Calculations on the strontium lanthanum gallium oxide SrLaGaO₄ [I4mm] with MACE-MPA-0 (machine-learned potential) yield a V/N of 13.6 Å3/atom.

With PBEsol+D3(BJ), we obtain for KHInBP₂O₉ [P-1] a V/N of 11.6 Å3/atom.

Calculations on CdZnSSe [P3m1] with PBE yield a V/N of 24.8 Å3/atom.

Calculations on the iron nickel silicide FeNiSi₂ [P2₁] with PBE yield a V/N of 11.2 Å3/atom.

With PBE, we obtain for FeScInS4 [Imma] a V/N of 21.2 Å3/atom.

With PET-OMat-S (machine-learned potential), we obtain for SnSi₅Ge₃C₃ [Cm] a V/N of 16.4 Å3/atom.

With PBE, we obtain for In₂PSb [R-3m] a V/N of 25.0 Å3/atom.

With PBEsol, we obtain for CrW [Pm-3m] (remark: doubtful) a V/N of 13.4 Å3/atom.